Simulation summary

At the LAK level, Ti3CrN4 in Pm-3m shows a density of states within about 0.4 eV of the Fermi level of 0.402 states/eV per atom, a spin polarisation near the Fermi level of -2.25 % and a largest spin moment on one atom of 2.667 μB.
At the DFT (PBEsol) level, silicon substituting for arsenic (Si_As) (site 2 of 2) in As2Ga4PSb in R3m, rhombohedral (12.5% Si substitution) shows a density of states within about 0.4 eV of the Fermi level of 0.086 states/eV per atom.
According to r²SCAN+rVV10, a neutral boron interstitial defect (B_i) in titanium cobalt nickel silicide TiCo2NiSi5 in Imm2, orthorhombic (36-atom simulation cell) has a density of states within about 0.4 eV of the Fermi level of 0.337 states/eV per atom.
At the PBE+SOC level, boron substituting for silicon (B_Si) (next to 4 Si) in SiSn in I-4m2, tetragonal (16.7% B substitution) shows a density of states within about 0.4 eV of the Fermi level of 0.208 states/eV per atom.
According to DFT (PBEsol), a neutral silicon vacancy (V_Si) in SSiTh in I4/mmm, tetragonal (30-atom simulation cell) has a density of states within about 0.4 eV of the Fermi level of 0.299 states/eV per atom.
According to SCAN, a neutral hydrogen interstitial defect (H_i) in SeTeZr in P3m1, trigonal (27-atom simulation cell) has a density of states within about 0.4 eV of the Fermi level of 0.154 states/eV per atom.
According to r2SCAN meta-GGA, cadmium substituting for indium (Cd_In) in Ga4In2P3Sb3 in Pmm2, orthorhombic (1-in-4 replacement) has a density of states within about 0.4 eV of the Fermi level of 0.095 states/eV per atom.
According to PBE+D3(BJ), antimony substituting for selenium (Sb_Se) in PtSSe in P2/m, monoclinic (12.5% Sb substitution) has a density of states within about 0.4 eV of the Fermi level of 0.223 states/eV per atom.
According to PBE+rVV10L, HfNbO8TiV in Cm, monoclinic has a density of states within about 0.4 eV of the Fermi level of 0.309 states/eV per atom, a spin polarisation near the Fermi level of 80.56 % and a largest spin moment on one atom of 1.670 μB.
At the DFT (PBE) level, a neutral boron vacancy (V_B) (site 1 of 2) in chromium iron boride CrFeB4 in P-6m2, hexagonal (24-atom simulation cell) shows a density of states within about 0.4 eV of the Fermi level of 0.508 states/eV per atom, a spin polarisation near the Fermi level of -2.38 % and a largest spin moment on one atom of 0.820 μB.
At the r²SCAN+D3(BJ) level, antimony substituting for tellurium (Sb_Te) (next to 2 Hf and 1 Ta) in hafnium tantalum telluride HfTaTe4 in P2/m, monoclinic (1-in-16 replacement) (remark: doubtful: the cells may differ in a second way, such as a distortion that only some of them made, so their differences needn't come from the stated change) shows a density of states within about 0.4 eV of the Fermi level of 0.399 states/eV per atom.
According to r2SCAN meta-GGA, a substitutional tungsten impurity (W_Nb) in niobium (Nb) (1-in-32 replacement) has a density of states within about 0.4 eV of the Fermi level of 1.346 states/eV per atom.